DFT results

DFT-PBEsol predicts that Zr_Ti in orthorhombic Si2 Ta1 Ti1 in Immm (1-in-8 replacement) has a substitution energy E_sub of 0.24 eV.

DFT-PBEsol predicts that P_C in trigonal C1 Nb2 in P-3m1 (1-in-9 replacement) (remark: doubtful: it includes the strain energy of another functional's geometry) has a substitution energy E_sub of 0.91 eV.

MACE-MPA-0 (machine-learned potential) predicts that B_C in orthorhombic C1 Ge1 Sn2 in Pmn2_1 (1-in-8 replacement) has a substitution energy E_sub of -0.90 eV.

DFT (LDA) gives In_Ge in tetragonal Ge2 N4 Si1 in I-42d (1-in-8 replacement) (remark: doubtful: it includes the strain energy of another functional's geometry) a substitution energy E_sub of 2.24 eV.

SevenNet-0+D3(BJ) (machine-learned potential) gives P substituting for Te (3-fold site) in Sb4Se3Te3 in P-1 (1 in 9) a substitution energy E_sub of 0.68 eV.

SevenNet-l3i5+D3(BJ) (machine-learned potential) gives Ti_Sn in monoclinic Pt1 S3 Se1 Sn1 in Pm (1-in-4 replacement) a substitution energy E_sub of -2.47 eV.

DFT-PBE predicts that Bi_Ge in trigonal C2 Ge1 Si3 in P3m1 (1-in-4 replacement) (remark: doubtful: it includes the strain energy of another functional's geometry) has a substitution energy E_sub of 2.26 eV.

DFT-PBE predicts that Y_La in hexagonal Cu2 La1 in P6/mmm (1-in-12 replacement) (remark: doubtful: it includes the strain energy of another functional's geometry) has a substitution energy E_sub of -0.15 eV.

DFT-PBE gives P substituting for S (site 5 of 6) in HfNbSnS6 in P3m1 (1 in 24) (remark: doubtful: it includes the strain energy of another functional's geometry) a substitution energy E_sub of 1.26 eV.

PBE+D3(BJ) gives Sn substituting for In in InGa2AlO6 in R3 (1 in 4) (remark: doubtful: it includes the strain energy of another functional's geometry) a substitution energy E_sub of 1.64 eV.

AM05 predicts that As_Sn in rhombohedral Ge1 Si2 Sn1 in R3m (1-in-7 replacement) (remark: doubtful: it includes the strain energy of another functional's geometry) has a substitution energy E_sub of -0.02 eV.

PBE+D3(BJ) predicts that Al_Ge in beta-Ge3N4 (1-in-12 replacement) (remark: doubtful: it includes the strain energy of another functional's geometry) has a substitution energy E_sub of -1.46 eV.

PET-OMat-S (machine-learned potential) gives Zr_Nb in trigonal C3 Hf1 Nb1 Ta1 in P3m1 (1-in-4 replacement) a substitution energy E_sub of -0.84 eV.

BLYP predicts that Sb_Ge in spinel Ni2GeO4 (1-in-4 replacement) (remark: doubtful: it includes the strain energy of another functional's geometry) has a substitution energy E_sub of 1.79 eV.

PBE+D3(BJ) predicts that Zn_In (site 2 of 4) in trigonal In4 S1 Se3 in P3m1 (1-in-16 replacement) has a substitution energy E_sub of 0.62 eV.

vdW-DF2 predicts that Sn substituting for Al in Al3V3N8 in R3 (1 in 6) (remark: doubtful: it includes the strain energy of another functional's geometry) has a substitution energy E_sub of 4.49 eV.